With PET-MAD-S 1.6 (machine-learned potential), we obtain for AgGa2BiSe2 [I-4m2] (remark: metallic, and in good metals electrons carry most of the heat; the lattice part leaves out scattering by electrons, so may be too high) a wavenumber of the lowest-lying optical phonon at the Brillouin zone centre (negative if imaginary) of 35.37 1/cm, a mean κ_lat (T = 300 K) of 2.013 W m-1 K-1, a basal-plane (⊥ c) lattice thermal conductivity at T = 300 K of 2.413 W m-1 K-1 and an isotropic average of the lattice thermal conductivity tensor at 300 K in the absence of isotopic disorder of 2.023 W m-1 K-1.

Calculations on BaCo2SbAs [I4mm] with HSE06 (remark: doubtful: the cells may be in different spin or electronic states, so their differences needn't come from the stated change) yield a wavenumber of the lowest-lying optical phonon at the Brillouin zone centre (negative if imaginary) of 93.14 1/cm.

With r²SCAN, we obtain for Ba2CdTeO6 [R-3] (under biaxial strain of +2.4% in the (0001) plane) a wavenumber of the lowest-lying optical phonon at the Brillouin zone centre (negative if imaginary) of 79.70 1/cm, an average ε_∞ of 4.175 and a static refractive index n(0) averaged over directions of 2.043.

With r²SCAN+rVV10, we obtain for SnGe4Se4Te [R3m] a wavenumber of the lowest-lying optical phonon at the Brillouin zone centre (negative if imaginary) of 37.52 1/cm.

Calculations on Ti4RhPd [P4/mmm] (-3% biaxial strain in the (001) plane, other dimensions held) with PBEsol yield a wavenumber of the lowest-lying optical phonon at the Brillouin zone centre (negative if imaginary) of 112.9 1/cm.

With PBEsol, we obtain for LiYS2 [P-3m1] a wavenumber of the lowest-lying optical phonon at the Brillouin zone centre (negative if imaginary) of 105.6 1/cm, an average ε_∞ of 6.250, a static refractive index n(0) averaged over directions of 2.500 and a birefringence n_∥ − n_⊥ relative to the optic axis of -0.260.

With r²SCAN, we obtain for LuYO4 [Cm] a wavenumber of the lowest-lying optical phonon at the Brillouin zone centre (negative if imaginary) of 121.8 1/cm, a mean κ_lat (T = 300 K) of 15.37 W m-1 K-1 and an isotropic average of the lattice thermal conductivity tensor at 300 K in the absence of isotopic disorder of 15.38 W m-1 K-1.

Calculations on LaSbAs [P-6m2] with SevenNet-l3i5 (machine-learned potential) yield a wavenumber of the lowest-lying optical phonon at the Brillouin zone centre (negative if imaginary) of 67.04 1/cm.

Calculations on Pb4CdSnTe6 [P-3m1] with PBEsol yield a wavenumber of the lowest-lying optical phonon at the Brillouin zone centre (negative if imaginary) of 27.78 1/cm, a mean κ_lat (T = 300 K) of 1.146 W m-1 K-1, a basal-plane (⊥ c) lattice thermal conductivity at T = 300 K of 1.093 W m-1 K-1, a κ_L along the c axis at 300 K of 1.252 W m-1 K-1 and an isotropic average of the lattice thermal conductivity tensor at 300 K in the absence of isotopic disorder of 1.149 W m-1 K-1.

Calculations on InAl3SbAs3 [P3m1] with PET-OMAD-S (machine-learned potential) yield a wavenumber of the lowest-lying optical phonon at the Brillouin zone centre (negative if imaginary) of 41.49 1/cm.

Calculations on gamma-H4NBr [P4/nmm] (+0.75% uniaxial strain along [100]) with PET-OMAD-S+D3(BJ) (machine-learned potential) yield a wavenumber of the lowest-lying optical phonon at the Brillouin zone centre (negative if imaginary) of 66.90 1/cm.

With r²SCAN, we obtain for ScAl4N5 [I-4m2] ([100] axis strained uniaxially by -0.75%) a wavenumber of the lowest-lying optical phonon at the Brillouin zone centre (negative if imaginary) of 143.5 1/cm, a mean κ_lat (T = 300 K) of 102.8 W m-1 K-1, a basal-plane (⊥ c) lattice thermal conductivity at T = 300 K of 132.7 W m-1 K-1 and an isotropic average of the lattice thermal conductivity tensor at 300 K in the absence of isotopic disorder of 102.8 W m-1 K-1.